First-principles data

Formula  Space group  Method  Result  expt.
CeFeRuB6  Imm2  r²SCAN  density 7.07 g/cm³; energy above competing phases 49 meV/atom; cohesive energy 6.26 eV/atom; states at Fermi level 0.30 per eV per atom  -
CuGaSnSe4  I-4  r2SCAN+rVV10  bulk modulus 43 GPa  -
defect chalcopyrite HgGa2S4  -  HSE  calculated least direct gap 2.66 eV  smallest direct gap = 2.84 eV
Be2Si  Fm-3m  r²SCAN  density 2.08 g/cm³; cohesive energy 3.84 eV/atom; states at Fermi level 0.121 per eV per atom  -